Computed values

- trigonal InGa₂NAs₂ (P3m1, No. 156): GGA-PBE bulk modulus K 64 GPa